Computed values

Formula, System, Method, Remark, "Dopant segregation energy referenced to the mid-film site, negative when segregation is favored [eV per Sc]"
free-standing (001) slab of polar orthorhombic (Pca21) Hf0.5Zr0.5O2 with 6 cation layers, "c polar axis, Hf and Zr ordered in alternate planes, 1×2 lateral cell, 2 pairs of OH⁻ (positive face) and H⁺ (negative face), 2 Sc at Hf sites plus 1 O vacancy per 53 Å² cell, dopants in the surface cation layer of the negative face", LDA on r²SCAN+rVV10 geometries, the same calculation in r2SCAN+rVV10 missed its lab check; includes a rearrangement of a face with the dopants in the middle, -0.571
"unsupported w-AlN(10-10) film (P6_3mc, 6 cation layers)", "3×2 lateral cell (92 Å²), no adsorbates, 1 substitutional Sc at Al sites, dopants in the subsurface cation layer", r²SCAN+rVV10, this method missed its lab check, -0.143
"unsupported w-GaN(10-10) film (P6_3mc, 6 cation layers)", "2×1 lateral cell (33 Å²), no adsorbates, 1 substitutional Sc at Ga sites, dopants in the subsurface cation layer", LDA on r²SCAN+rVV10 geometries, the same calculation in r2SCAN+rVV10 missed its lab check, -0.043
"isolated slab of 7 cation layers cleaved from bulk α-Al2O3 (corundum, R-3c) along the (0001) plane", "p(2×2), bare surfaces, 1 Sc_Al per 78 Å² cell in the first subsurface cation layer, hkl on a = 4.8, b = 4.8, c = 13.0 Å", one-shot HSE06 on r²SCAN+rVV10 orbitals and geometries, the same calculation in r2SCAN+rVV10 missed its lab check, -0.107